Simulation summary

- AgAsS2 (space group P21): r2SCAN hole mass (at 25° from a) 0.44 m_e, hole mass (along b) 0.87 m_e, hole mass (at 8° from [101]) 1.1 m_e
- Ag3AmF7 (space group Cm): r2SCAN shifted to the HSE06 gap calculated onset above band gap 0.01 eV, onset of direct absorption at 10 per μm 1.76 eV, direct absorption at 589 nm 18 per μm, efficiency of an ideal solar cell 0.5 μm thick by direct absorption 28.6 %
- GaSbF6 (space group C2/m): r2SCAN with spin–orbit coupling r2SCAN gap with the coupling 4.06 eV
- ZnO (space group I4cm): r2SCAN bulk modulus 132 GPa [observed: ZnO (wurtzite, P63mc): bulk modulus = 143 GPa]
- Y4PdGa12 (space group Im-3m): r2SCAN mean Bader charge (Y) 1.55 e, mean Bader charge (Pd) -0.85 e, mean Bader charge (Ga) -0.45 e
- MgIn2F4 (space group C2/c): r2SCAN volume 16.6 Å³/atom
- NbCrFe (space group Imma): r2SCAN states at the Fermi level per eV per atom of its element (Nb 4d) 0.82, states at the Fermi level per eV per atom of its element (Cr 3d) 0.86, states at the Fermi level per eV per atom of its element (Fe 3d) 0.72
- CaCo2Si4O12 (space group C2): r2SCAN+U shifted to the HSE06 gap refractive index at 589 nm (nearly perpendicular to the ab plane) 1.87, refractive index at 589 nm (along b) 1.90, refractive index at 589 nm (at 7° from a) 1.95
- HfNbAl2 (space group P4/mmm): r2SCAN resistivity times mean free path along worst axis 11.3 ×10⁻¹⁶ Ω m²
- Y2TiPd3Ga4 (space group P-4m2): r2SCAN field gradient Vzz (Y) 4.38 ×10²¹ V/m², field gradient's asymmetry (Y) 0.92, field gradient Vzz (Ti) -0.31 ×10²¹ V/m², field gradient's asymmetry (Ti) 0.00, quadrupole coupling size (Ti) 1.84 MHz, highest NQR line (Ti) 0.394 MHz
- Mg4HfIn7 (space group P-3m1): r2SCAN mean Bader basin volume (Mg) 8.7 Å³, mean Bader basin volume (Hf) 20.7 Å³, mean Bader basin volume (In) 32.1 Å³
- HoHO (space group F-43m): r2SCAN bulk modulus 142 GPa